Calculated properties

Within PBEsol, Rh randomly substituted for Ru in hexagonal ruthenium (Ru) (P6_3/mmc) (25.0 per 100 lattice sites) is found to have a d_min(Rh–Rh) of 2.62 Å, a smallest separation between any rhodium atom and its nearest ruthenium neighbour of 2.60 Å and a d_min(Ru–Ru) of 2.58 Å.